Calculated properties

| Compound | Space group | System | Method | Remark | Result |
|---|---|---|---|---|---|
| amorphous SiO2 with 4.1 Si-CH3 per nm² | - | etch step (*O)3Si(CH3) + HF(g) + H2O(g) → (*O)3SiF + CH4(g) + H2O(g) (HF replacing CH3, with H2O as the proton's relay), site with one Si atom initially bonded to three O (1.62, 1.64, 1.67 Å) and one C (1.85 Å), 1.45 nm² surface cell | transition-state theory on ωB97M-V//r2SCAN+rVV10 with a CCSD(T) cluster correction | r2SCAN+rVV10 missed its lab check on barriers; a lower path may exist; may include the release of crowding strain; one patch of a glass that a learned potential made; one site of one small amorphous model | log10 of the rate constant of crossing the barrier in s⁻¹ (from the adsorbed state, 25 °C) -30.2; log10 of the rate constant of crossing the barrier in s⁻¹ (from the adsorbed state, 250 °C) -12.6; log10 of the rate constant of crossing the barrier in s⁻¹ (from the adsorbed state, 600 °C) -3.3 |
| non-crystalline HfO2 on top of a single MoS2 monolayer | - | Hf atom (bonded to 5 O at 1.93 to 2.13 Å; 2.6 Å from the defect's centre; 2.2 Å into the amorphous HfO2 from the interface) at an O vacancy (charge +2; 2.1 Å into the amorphous HfO2 from the interface) in a stack | HSE06 on HSE06+D3(BJ) geometries | one small model of the interface | intrinsic-atomic-orbital (IAO) charge of Hf (ground state) 1.55 e |
| gaseous SnF4(NHMe2) | - | name: (dimethylamine)tetrafluorotin | ωB97X-D3(BJ) | - | shortest Sn-F distance (center to ligand) 1.899 Å; longest Sn-F distance (center to ligand) 1.916 Å; Sn-N distance 2.235 Å; smallest F-Sn-F angle 96 degrees; largest F-Sn-F angle 120 degrees; smallest F-Sn-N angle 83 degrees |
| aq. reaction producing H2 + GeF(OH)3 from HF + GeH(OH)3 | - | 1 molar in pure water, molecules treated as undissociated, explicit solvent omitted | LC-ωPBE-D3(BJ)/SMD//B3LYP-D4 | checked against only a few measurements; the continuum hydrates HF too weakly | Gibbs energy of reaction at 25 °C -34.2 kJ/mol |
| gas-phase AuCl⁺ production via e⁻ + AuCl(NH3) → AuCl⁺ + NH3 + 2e⁻ | - | - | B2GP-PLYP-D3(BJ)//ωB97X-D3(BJ) | not checked against measurements | thermochemical threshold energy at 0 K 12.42 eV |
| pair of neutral Se atoms in vacuum | - | unrestricted formalism, lowest electronic state obtained | scalar-relativistic r2SCAN | - | expectation value of S² (2 Å apart) 2.01 |
| alpha-Al2O3 | R-3c | Cl on O's site next to Si on Al's site, charge 0, atom: Cl with 3 Al at 2.12 to 2.21 Å and 5 O at 2.64 to 2.70 Å, part of the defect | HSE06 ΔSCF on r2SCAN geometries | such values missed their lab check, which had only other elements | core-level Cl 2p binding-energy shift (relative to Cl on O's site at charge +1) -1.20 eV |
| O2_S in free-standing monolayer 1T-PtS2 | - | - | r2SCAN+rVV10 with spin–orbit coupling | such values missed their lab check | transition level above valence band (+1/0) -0.32 eV; transition level below conduction band (+1/0) 2.34 eV; transition level relative to the vacuum level (+1/0) -6.92 eV; transition level above valence band (0/-1) 2.27 eV; transition level below conduction band (0/-1) -0.26 eV; transition level relative to the vacuum level (0/-1) -4.33 eV |
| wurtzite-structure ZnO | - | stress-free, uniform polarization reversal through the layered hexagonal structure | DFT-r2SCAN | the same calculation in r2SCAN+rVV10 missed its lab check; real films switch at far lower fields | intrinsic coercive field from the path's steepest slope (forward) 19.4 MV/cm; intrinsic coercive field from the path's steepest slope (backward) 19.4 MV/cm |
| α-AlF3 (01-12) surface with one additional AlF3 unit on it | - | reaction Al(acac)* + F* + Sn(acac)2(g) → Al(acac)2* + SnF(acac)(g) at the added Al atom (originally bonded to 5 F), cell area 1.92 nm² | RPBE//r2SCAN+rVV10 | not checked against measurements; a state may be metastable | reaction energy of the ligand's uptake -1.19 eV |
| first transition state in the aqueous cleavage of the Si-C bond of Si(NH2)3-CH2SiH3 (a cluster model of SiCN) by acid hydrolysis with H3O⁺ | - | 3 further explicit waters, etchant at 1 mol/L, associative path; at this point: Si-O forms and 2 H transfers | ωB97M-V/SMD//B3LYP-D4 | - | Si-C Wiberg bond order (bond to the leaving group) 0.79; intrinsic atomic orbital charge on the central Si 1.67 e; intrinsic atomic orbital charge on the leaving C -1.11 e; Si-O Wiberg bond order (forming bond) 0.38 |
| Sr-doped anatase TiO2 with 1 Sr on the Ti sublattice and 2 H at interstitial sites per 16 f.u. | - | most stable of the configurations tested, unstressed, C2 space group, axes in the ideal anatase setting with a ≤ b | r2SCAN+rVV10 | not checked against measurements; includes local shifts around the defects | mean polar displacement of Ti along a 0.019 Å; mean polar displacement of Ti along b 0.019 Å; mean polar displacement of Ti along c 0.000 Å; ionic polarization from formal charges 2.7 μC/cm² |
| Si2H6* dissociation to SiH3SiH2* + H* on Si/Ir(111) with 7.8 Si atoms/nm² | - | A = 1.03 nm² | r2SCAN+rVV10//rev-vdW-DF2 | not checked against measurements | reaction energy (each species adsorbed separately) -1.41 eV |
| step in which adsorbed MoF2 and adsorbed H react to give adsorbed MoF and adsorbed HF on Mo(110) | - | - | harmonic transition-state theory on rev-vdW-DF2 | this method missed its lab check on barriers; a lower path, on which other bonds change too, may exist | log10 of the forward rate constant in s⁻¹ (200 °C, per site at unit coverages) -10.4; log10 of the forward rate constant in s⁻¹ (300 °C, per site at unit coverages) -6.1; log10 of the forward rate constant in s⁻¹ (400 °C, per site at unit coverages) -3.0; log10 of the backward rate constant in s⁻¹ (300 °C, per site at unit coverages) 9.3 |
| amorphous indium gallium oxide with an atomic In:Ga ratio of 2:1 | - | O atom (bonded to 3 In; to 3 In and 1 Ga without the defect; 2.90 Å from the defect) at interstitial H (charge +1; as a hydroxyl; nearest metals In at 2.6 Å, In at 2.6 Å, In at 2.9 Å, In at 3.2 Å and Ga at 3.4 Å) | HSE06 on r2SCAN geometries | such values missed their lab check; a learned potential made the glass | quadrupole coupling C_Q of ¹⁷O 2.46 MHz |
| o-phase HfO2(100) on an amorphous SiO2 layer | - | Hf atom (bonded to 7 O at 2.03 to 2.24 Å; 6.3 Å into the orthorhombic HfO2 from the interface) in a stack | r2SCAN ΔSCF on HSE06 geometries | atoms' shifts narrowly missed their lab check; one small model of the interface; the frozen core made Hf's shifts 21% too large in test molecules | core-level Hf 4f binding-energy shift (relative to the mean line inside the orthorhombic HfO2) 0.07 eV |
| SiBrI3 on the Si-terminated (10-12) surface of NbSi2 | - | - | rev-vdW-DF2 | - | zero-point energy change on adsorption 0 eV; net Bader charge on the adsorbate -0.17 e; work function change on adsorption (one adsorbate per 1.53 nm²) -0.27 eV; highest harmonic wavenumber of the adsorbate 420 cm-1 |
| amorphous In-Ga-Zn oxide (In:Ga:Zn = 2:1:1) | - | O atom (bonded to 1 In, 2 Ga and 1 Zn; 3.24 Å from the defect) at an O vacancy (charge +2; the missing O was bonded to 3 In and 1 Zn; nearest metals In at 2.1 Å, In at 2.4 Å, Zn at 2.5 Å, In at 2.8 Å and Zn at 3.1 Å) | LAK on r2SCAN geometries | such values missed their lab check; a learned potential made the glass; includes a lasting rearrangement of the glass | quadrupole coupling C_Q of ¹⁷O -3.67 MHz |
| gaseous CF3CH2CF3 | - | name: 1,1,1,3,3,3-hexafluoropropane | r2SCAN-D4//ωB97X-D3(BJ) | - | adiabatic ionization energy 12.20 eV |
| Cl atom loss on electron ionization of gaseous (SiCl3)2O leaving a rearranged SiCl3OSiCl2⁺ cation and 2 free electrons | - | parent molecule: hexachlorodisiloxane | B2GP-PLYP-D3(BJ)//ωB97X-D3(BJ) | not checked against measurements | thermochemical threshold energy at 0 K 11.90 eV |
| amorphous indium zinc oxide with an atomic In:Zn ratio of 2:1 | - | O atom (neighbours In at 2.11 Å (which has 6 O), In at 2.20 Å (6 O), In at 2.22 Å (6 O), In at 2.58 Å (4 O); 2.79 Å from the defect) at an O vacancy holding one H (charge +1; as H on metal; the missing O was bonded to 3 In; nearest metals In at 2.0 Å, In at 2.1 Å, In at 2.8 Å, In at 3.3 Å and In at 3.7 Å) | LAK on r2SCAN geometries | such values missed their lab check; a learned potential made the glass | quadrupole coupling C_Q of ¹⁷O -1.43 MHz; field-gradient asymmetry η 0.60 |
| InGaZnO4 (amorphous, low density, 5.53 g/cm³) | - | In atom (bonded to 5 O; 3.38 Å from the defect) at an O vacancy (charge 0; the missing O was bonded to 1 In and 2 Ga; nearest metals Ga at 1.5 Å, In at 1.7 Å, Ga at 2.5 Å, Zn at 3.3 Å and In at 3.4 Å) | HSE06 on r2SCAN geometries | such values missed their lab check, which had only other elements; a learned potential made the glass | quadrupole coupling C_Q of ¹¹⁵In 322 MHz |
| pristine RuAl (110) facet | - | surface Ru atom (bonded to 6 Al and 4 Ru, and to C and O of the adsorbate; 0.1 Å above the adsorbate-free surface's top heavy atom) beside reacted HCOOH (split into CHO2 (on Al and Ru) and H (on Ru)), surface coverage 1.00 nm⁻² | r2SCAN ΔSCF on r2SCAN+rVV10 geometries | its lab check passed, but had no case like this; other products may be lower | core-level Ru 3d5/2 binding-energy shift (relative to the substrate's own line) 0.07 eV; initial-state part of the Ru 3d5/2 shift (relative to the substrate's own line) 0.13 eV; final-state (screening) part of the Ru 3d5/2 shift (relative to the substrate's own line) -0.06 eV |
| a-Si3N4 with an areal density of 4.3 per nm² for NH2 and 4.3 per nm² for NH | - | reaction PhCOOH → C7H5O2* + H* (by O-H scission, opening one of the surface's Si-N bonds; PhCOOH = benzoic acid), supercell area 1.16 nm², p_gas = 10 Pa | transition-state theory on r2SCAN+rVV10 | this method missed its lab check on sticking probabilities; its edge-sharing tetrahedra may be unusually reactive; one patch of a glass that a learned potential made; the saddle covers only part of the step; the slab has a lower form; with estimated vibrations | Arrhenius activation energy of the reaction from the adsorbed state (250 °C) 0.52 eV; log10 of the prefactor of the reaction from the adsorbed state in s⁻¹ (250 °C) 12.8; log10 of the rate constant of the reaction from the adsorbed state in s⁻¹ (250 °C) 7.8; log10 of the reverse rate constant in s⁻¹ (250 °C) 6.2; log10 of the forward rate per site in s⁻¹, ignoring the reverse reaction (250 °C) 4.2 |